Calculated properties

V_O near the a-Al$_2$O$_3$/β-Ga$_2$O$_3$($\bar{2}$01) interface, 6.0 Å into the β-Ga2O3 from interface 1, at a site bonded to 4 Ga | r²SCAN (remark: one site in one model; the same calculation in HSE06 missed its lab check) | ε(+2/0) above the β-Ga$_2$O$_3$ valence band maximum: 2.28 eV
V_O near the a-SiO$_2$/β-Ga$_2$O$_3$(010) interface, 5.8 Å into the amorphous SiO2 from interface 1, at a site bonded to 2 Si | TASK (remark: one site in one model; a metastable level in HSE06; the same calculation in HSE06 missed its lab check) | ε(+1/0) above the β-Ga$_2$O$_3$ valence band maximum: 1.18 eV